Q: What does r2SCAN give for W migration by the interstitial mechanism in GaP (zinc-blende, charge 0) (remark: If the spin changes on the way, to 2 unpaired electrons, the barrier in r2SCAN in the smaller cell could be as low as 2.00 eV; If the spin changes on the way, to 4 unpaired electrons, the barrier in r2SCAN could be as low as 1.76 eV; If the spin changes on the way, to 4 unpaired electrons, the barrier in HSE06 could be as low as 1.84 eV)?
A: The 3D migration barrier is 2.24 eV.

Q: What does r2SCAN give for the (010) surface plane of V6Si5 [Ibam] (outermost layer Si, subsurface VSi and, on the other side, outermost layer VSi, subsurface V)?
A: The mean surface energy γ is 2.14 J/m2 and the average tensile surface stress (τ_11 + τ_22)/2 is 3.0 N/m.

Q: What does r2SCAN give for W_i migration in zinc-blende gallium arsenide (+2 charge state, unpaired electrons: 2) (remark: The search reached its limit of time before it had tried every likely hop, so a lower path is likelier than usual; If the spin changes on the way, to 4 unpaired electrons, the barrier in r2SCAN could be as low as 1.17 eV; If the spin changes on the way, to 4 unpaired electrons, the barrier in HSE06 could be as low as 1.24 eV)?
A: The 3D migration barrier is 1.38 eV.

Task: estimate the r²SCAN with HSE06 band edges result for Ga_Al in α-alumina [R-3c].
Answer: transition level (0/2-) above E_v 7.60 eV and transition level (0/2-) below E_c 0.49 eV

Q: What does r2SCAN give for a random alloy of La0.375Sc0.625VO4 [I41/amd]?
A: The formation energy per atom is -3.16 eV atom⁻¹.

Task: estimate the r2SCAN result for Mg on In's site next to Se on P's site in zinc-blende InP [F-43m].
Answer: pairing energy (positive means attraction) for Mg_In′ + Se_P^{•} -> (Mg_In-Se_P)^{×} 0.53 eV

Task: estimate the r²SCAN with HSE06 band edges result for Er on Ge's site in Ge2ON2 [Cmc21] (in equilibrium with the phases into which the crystal would decompose) (remark: further charges may be stable).
Answer: charge-state 0 formation energy (E_F at the VB maximum) 5.53 eV and charge-state -1 formation energy (E_F at the VB maximum) 6.96 eV

Q: What does r2SCAN give for P on S's site next to W on Mo's site in 2H-MoS2 [P63/mmc]?
A: The lowest energy found at a separation of 3.98 Å relative to the nearest-neighbor pair (charge state -1) is -0.04 eV, the lowest energy found at a separation of 4.61 Å relative to the nearest-neighbor pair (charge state -1) is -0.03 eV and the lowest energy found at a separation of 5.08 Å relative to the nearest-neighbor pair (charge state -1) is -0.03 eV.